First-principles data

S3SeSnTi [#8] / HISS (remark: doubtful) / calculated lowest direct band-gap energy E_dir: 1.617 eV